First-principles data

Compound  Space group  System  lab value  Method  Remark  Result
wurtzite OZn  -  -  band gap 3.4 eV (0 K)  LDA  -  theoretical smallest direct gap 0.661 eV
Al2In2N5Y  Cm  +2% uniaxial strain along [010]  -  rev-vdW-DF2  -  theoretical band gap 1.2 eV
HfO4Si  P-3m1  -  -  PBEsol  -  theoretical smallest direct gap 4.222 eV
Zr6AlSiC4  P-6m2  -  -  PBE  -  volume 16 Å³/atom
Ti3Rh5  Pbam  +3.38% shear strain between [100] and [001]  -  r2SCAN  -  mean distance to the nearest neighbour 2.547 Å; shortest distance from Rh to its first shell of neighbours 2.518 Å; longest distance from Rh to its first shell of neighbours 2.991 Å
AgC2ZnZr  I-4m2  at 6 GPa  -  PBEsol  -  density of states within about 0.2 eV of the Fermi level 0.422 states/eV per atom
Ba2NbO6Sn  P4/mmm  -  -  PBE  -  lattice constant a 4.202 Å; lattice constant c 8.481 Å; density 6.457 g/cm³; mean distance to the nearest neighbour 2.235 Å; shortest distance from Nb to its first shell of neighbours 1.965 Å; longest distance from Nb to its first shell of neighbours 2.101 Å
AsCd2Cl  P3m1  -1.2% biaxial strain in the (0001) plane  -  LDA  -  theoretical band gap 0.0 eV
InN7Sc3Y3  R3m  +3% uniaxial strain along [0001]  -  PBE  -  electron effective mass 0.31 m_e
ordered GeS0.5Se0.25Te0.25  Pm  +1% biaxial strain in the (001) plane  -  LDA  -  theoretical band gap 0.7 eV
Ge2MoNiPd2  P-4m2  -2.4% biaxial strain in the (100) plane  -  LDA  -  theoretical band gap 0.0 eV
chalcopyrite As2MgSi  -  -  -  PBE  -  lowest optical phonon at the zone centre (negative if imaginary) 76.24 cm⁻¹
CsO6Ti2Y  P4/mmm  -  -  MACE-MPA-0 (machine-learned potential)  -  formation energy -3.0 eV/atom
ordered Ga0.75Al0.25P0.75As0.25  Cm  -1.5% biaxial strain in the (001) plane  -  r2SCAN  doubtful  electron effective mass 0.17 m_e
ordered Cd0.75Hg0.25Se0.5Te0.5  Pmm2  -  -  LDA  without LO-TO splitting  highest zone-center phonon 186 cm-1
BiLa2O6Ru  R3  at 7.5 GPa  -  vdW-DF-C09  -  volume 14 Å³/atom
GeHfNZr  R3m  +1.5% uniaxial strain along [0001]  -  PBEsol  -  mean transverse strain -0.585 %
Ba2SbTaO6  P4/mmm  -  -  MACE-MPA-0 (machine-learned potential)  without LO-TO splitting  highest zone-center phonon 654 cm-1
BaCaAsI  Pmm2  -  -  r2SCAN  -  volume 48 Å³/atom
O3ScY  P3m1  -  -  LDA  -  lowest optical phonon at the zone centre (negative if imaginary) 165.5 cm⁻¹; mean electronic relative permittivity 4.851; long-wavelength refractive index (mean over directions) 2.203; birefringence (extraordinary less ordinary index) -0.066
Zr3TiN2  Pm  +2.4% biaxial strain in the (010) plane, other dimensions held  -  PBEsol  -  mean distance to the nearest neighbour 2.203 Å; shortest distance from Ti to its first shell of neighbours 2.103 Å; longest distance from Ti to its first shell of neighbours 2.169 Å
Ag2AlPd  P3m1  at 2.5 GPa  -  BLYP  doubtful  mean Fermi velocity 7.843 10⁵ m/s
Sr2ZrPbO6  P4/mmm  -  -  PBE  -  electron effective mass 0.31 m_e
zinc-blende GaP  F-43m  -  smallest direct gap 2.8 eV (zincblende, 0 K)  HSE06  -  theoretical smallest direct gap 2.893 eV